Calculated properties

Crystal; Space group; System; Method; Density of states within about 0.2 eV of the Fermi level [states/eV per atom]
Hf₅NbN₆; C2/m, #12; (100) face, film thickness 4.7 Å; DFT-PBEsol; 0.566